First-principles data

compound & space group & case & functional & remark & ⁶⁹Ga principal hyperfine coupling constant (smallest in magnitude) [MHz] & intermediate-magnitude principal value of the ⁶⁹Ga hyperfine tensor [MHz] & largest-magnitude principal value of the ⁶⁹Ga hyperfine tensor [MHz] \\
\hline
GaN & - & In$_\text{Ga}$–F$_\text{N}$ pair, charge +1, spin 1/2, about Cs symmetry, nucleus: Ga with 3 N at 1.90 to 1.91 Å and 1 F at 2.10 Å, 3.33 Å from the atom with the most spin, mean of 2 alike & HSE06 & this charge is never the stable one; the isotropic part lacks core polarization & 31.9 & 32.6 & 64.6 \\
GaP & - & point defect Mn$_\text{Ga}$, charge 0, spin 2, about C3v symmetry, nucleus: Ga with 4 P at 2.33 to 2.36 Å, 3.9 Å from the atom with the most spin, mean of 6 alike & HSE06 & the isotropic part lacks core polarization & 15.7 & 16.0 & 18.5 \\
MgO & Fm-3m & Ga on Mg's site next to interstitial H, charge +1, spin 1/2, about C4v symmetry, nucleus: Ga with 1 H at 1.70 Å and 5 O at 1.85 to 2.12 Å, part of the defect, 1.7 Å from the atom with the most spin & HSE06 & this charge is never the stable one; the isotropic part lacks core polarization & 4086 & 4086 & 4292 \\
β-Ga2O3 & C2/m & vanadium (V, which isn't a vacancy) on Ga's site, charge 0, spin 1, on the Ga site with 6 O at a mean 2.00 Å, about Cs symmetry, nucleus: Ga with 4 O at 1.83 to 1.86 Å, 3.33 Å from the atom with the most spin, mean of 2 alike & HSE06 & the isotropic part lacks core polarization & 18.3 & 18.4 & 21.4 \\